First-principles data

Compound & Space group & Theory & Result & experimental value \\
\hline
Na$_2$RhH$_2$F$_8$ & C2/m & r²SCAN shifted to the HSE06 gap & long-wavelength refractive index 1.55; high-frequency relative permittivity 2.41; RI at 589 nm 1.58; zero-frequency electronic birefringence Δn(0) 0.043; Δn at 589 nm 0.056; threshold energy for direct absorption of 1 per micrometer 2.58 eV & - \\
InGeWO6 & P42nm & r²SCAN+U shifted to the HSE06 gap & long-wavelength refractive index 2.24; high-frequency relative permittivity 5.04; RI at 589 nm 2.36; zero-frequency electronic birefringence Δn(0) 0.103; Δn at 589 nm 0.119; threshold energy for direct absorption of 1 per micrometer 2.88 eV & - \\
AcCo$_2$PaO$_6$ & R$\bar{3}$ & r²SCAN+U shifted to the HSE06 gap & long-wavelength refractive index 1.96; high-frequency relative permittivity 3.82; RI at 589 nm 2.00; zero-frequency electronic birefringence Δn(0) 0.051; Δn at 589 nm 0.059; Abbe number 33 & - \\
SrSn2Se3 & Immm & r²SCAN+rVV10 shifted to the HSE06 gap & long-wavelength refractive index 3.84; high-frequency relative permittivity 14.8; RI at 589 nm 4.32; zero-frequency electronic birefringence Δn(0) 0.911; Δn at 589 nm 0.986; threshold energy for direct absorption of 1 per micrometer 1.12 eV & - \\
chalcopyrite CuGaSe$_2$ & - & r²SCAN shifted to the HSE06 gap & long-wavelength refractive index 2.86; high-frequency relative permittivity 8.16; RI at 589 nm 3.18; zero-frequency electronic birefringence Δn(0) 0.010; Δn at 589 nm 0.062; threshold energy for direct absorption of 1 per micrometer 1.44 eV & refractive index 2.72 (chalcopyrite), electronic permittivity 7.3 (chalcopyrite, from refractive index squared), size of the birefringence 0.007 (ne > no) \\
Ba$_4$SiAs$_4$ & P4$_2$/nmc & r²SCAN+rVV10 shifted to the HSE06 gap & long-wavelength refractive index 2.97; high-frequency relative permittivity 8.82; RI at 589 nm 3.33; zero-frequency electronic birefringence Δn(0) 0.057; Δn at 589 nm 0.344; threshold energy for direct absorption of 1 per micrometer 1.35 eV & - \\
Na$_2$CdUCl$_8$ & P2/m & r²SCAN+U shifted to the HSE06 gap & long-wavelength refractive index 1.71; high-frequency relative permittivity 2.93; RI at 589 nm 1.74; zero-frequency electronic birefringence Δn(0) 0.060; Δn at 589 nm 0.066; Abbe number 35 & - \\
AgCdTeBr & R3m & r²SCAN+rVV10 shifted to the HSE06 gap & long-wavelength refractive index 2.33; high-frequency relative permittivity 5.45; RI at 589 nm 2.58; zero-frequency electronic birefringence Δn(0) 0.097; Δn at 589 nm 0.012; threshold energy for direct absorption of 1 per micrometer 1.76 eV & - \\
CsB$_3$H$_8$ & Cmcm & r²SCAN shifted to the HSE06 gap & long-wavelength refractive index 1.61; high-frequency relative permittivity 2.58; RI at 589 nm 1.62; zero-frequency electronic birefringence Δn(0) 0.065; Δn at 589 nm 0.071; Abbe number 49 & - \\
Mn$_3$Fe$_2$W(PO$_4$)$_6$ & P1 & r²SCAN+U shifted to the HSE06 gap & long-wavelength refractive index 1.96; high-frequency relative permittivity 3.83; RI at 589 nm 1.76; zero-frequency electronic birefringence Δn(0) 0.180; Δn at 589 nm 0.430; threshold energy for direct absorption of 1 per micrometer 1.63 eV & - \\
Mn$_5$Cr$_3$O$_{16}$ & Cm & r²SCAN+U shifted to the HSE06 gap & long-wavelength refractive index 2.55; high-frequency relative permittivity 6.52; RI at 589 nm 2.79; zero-frequency electronic birefringence Δn(0) 0.174; Δn at 589 nm 0.251; threshold energy for direct absorption of 1 per micrometer 2.36 eV & - \\
Na$_3$EuF$_6$ & R$\bar{3}$ & r²SCAN shifted to the HSE06 gap & long-wavelength refractive index 1.34; high-frequency relative permittivity 1.81; RI at 589 nm 1.35; zero-frequency electronic birefringence Δn(0) 0.028; Δn at 589 nm 0.029; Abbe number 110 & - \\
KNaAuSb & Amm2 & r²SCAN+rVV10 shifted to the HSE06 gap & long-wavelength refractive index 3.13; high-frequency relative permittivity 9.77; RI at 589 nm 3.71; zero-frequency electronic birefringence Δn(0) 0.863; Δn at 589 nm 1.588; threshold energy for direct absorption of 1 per micrometer 1.39 eV & - \\
K$_6$BaI$_8$ & Fm$\bar{3}$m & r²SCAN+rVV10 shifted to the HSE06 gap & long-wavelength refractive index 1.74; high-frequency relative permittivity 3.02; RI at 589 nm 1.78; Abbe number 26; threshold energy for direct absorption of 1 per micrometer 5.12 eV; calculated blueshift of the absorption onset from the bandgap 0.01 eV & - \\
C$_{18}$H$_{14}$Cl$_4$CuN$_4$O$_{10}$ & P$\bar{1}$ & r²SCAN+rVV10 shifted to the HSE06 gap & long-wavelength refractive index 1.91; high-frequency relative permittivity 3.66; RI at 589 nm 2.11; zero-frequency electronic birefringence Δn(0) 0.628; Δn at 589 nm 0.813; threshold energy for direct absorption of 1 per micrometer 2.20 eV & - \\
Cs$_3$CaPb$_2$Cl$_9$ & P$\bar{3}$m1 & r²SCAN+rVV10 shifted to the HSE06 gap & long-wavelength refractive index 1.80; high-frequency relative permittivity 3.25; RI at 589 nm 1.85; zero-frequency electronic birefringence Δn(0) 0.001; Δn at 589 nm 0.002; Abbe number 23 & - \\